## AsCl$_{2}$CsSr$_{2}$ in No. 187, +0.75% shear strain between [0001] and [1-100]
MACE-MPA-0 (machine-learned potential) results
strain energy: 0.047 meV per atom
shearing stress (τ): 0.057 GPa

## Na3OCl in Pm-3m, -1% biaxial strain in the (111) plane
PET-OMAD-S (machine-learned potential) results
strain energy: 0.808 meV per atom
mean in-plane stress (negative in compression): -0.704 GPa

## R8 Ge, +1% biaxial strain in the (0001) plane
Tersoff (force field) results
strain energy: 20.38 meV per atom
mean in-plane stress (negative in compression): 4.285 GPa

## Mo$_{3}$O$_{12}$W, freestanding sheet, +1% uniaxial strain in its plane, at right angles to a shortest lattice vector
r2SCAN results
strain energy: 0.899 meV per atom
uniaxial stress (tension positive): 1.978 N/m

## AgCu2Al in Imm2, -1.6% uniaxial strain along [001]
PBEsol results
remark: doubtful
strain energy: 1.095 meV per atom

## cubic CsF$_{3}$Pb, +1% biaxial strain in the (001) plane
LDA results
strain energy: 1.203 meV per atom
mean in-plane stress (negative in compression): 1.296 GPa

## BaO$_{3}$Ti in No. 38, +1% biaxial strain in the (010) plane
PBE results
strain energy: 2.279 meV per atom
mean in-plane stress (negative in compression): 2.535 GPa

## Ga$_{3}$InSSe$_{3}$ in No. 156, -2.4% biaxial strain in the (0001) plane, other dimensions held
SevenNet-l3i5+D3(BJ) (machine-learned potential) results
strain energy: 10.28 meV per atom
mean in-plane stress (negative in compression): -2.872 GPa

## MgO$_{6}$Zn$_{5}$ in No. 115, -0.75% uniaxial strain along [100]
PBE results
strain energy: 0.298 meV per atom
uniaxial normal stress (compression negative): -0.943 GPa

## Si$_{3}$Sn$_{2}$ in No. 8, +1% biaxial strain in the (001) plane
r2SCAN results
strain energy: 2.095 meV per atom
mean in-plane stress (negative in compression): 1.329 GPa

## AuAg12In3 in Pmmm, +0.8% uniaxial strain along [010]
PET-OMAD-S (machine-learned potential) results
strain energy: 0.245 meV per atom
uniaxial normal stress (compression negative): 0.573 GPa

## WMo2Si6 in C222, -0.8% uniaxial strain along [001]
r2SCAN results
strain energy: 1.054 meV per atom
uniaxial normal stress (compression negative): -3.108 GPa

## NaNbO3 in R3m, +3.6% biaxial strain in the (11-20) plane
PET-OMat-S (machine-learned potential) results
strain energy: 18.81 meV per atom
mean in-plane stress (negative in compression): 5.887 GPa

## CaIn$_{2}$Si$_{2}$ in No. 99, +1.5% uniaxial strain along [001]
PBE+D4 results
strain energy: 0.996 meV per atom
uniaxial normal stress (compression negative): 0.826 GPa

## CIn$_{2}$S in No. 156, +1% biaxial strain in the (0001) plane
PBEsol results
strain energy: 2.125 meV per atom
mean in-plane stress (negative in compression): 1.727 GPa

## Ga$_{3}$InO$_{6}$ in No. 146, +1.5% uniaxial strain along [0001], other dimensions held
PBEsol results
strain energy: 1.615 meV per atom
uniaxial normal stress (compression negative): 4.294 GPa